[PET-OMat-S (machine-learned potential)] cubic Au3Cu in Pm-3m, biaxially strained by +1% in the (001) plane: lowest optical phonon at the zone centre (negative if imaginary) = 72.99 cm⁻¹
[PET-OMAD-S+D3(BJ) (machine-learned potential)] trigonal ordered InSe0.5S0.5 in P3m1: lowest optical phonon at the zone centre (negative if imaginary) = 25.97 cm⁻¹
[DFT (PBE)] tetragonal ordered Hf0.25Ti0.75 in P4/mmm, +4.5% [110]/[001] shear strain: lowest optical phonon at the zone centre (negative if imaginary) = 95.14 cm⁻¹
[SevenNet-l3i5 (machine-learned potential)] orthorhombic Mg10GaAs in Amm2 (remark: doubtful: it relaxed to a cell whose proportions differ from the given one's by over 8%): lowest optical phonon at the zone centre (negative if imaginary) = 31.91 cm⁻¹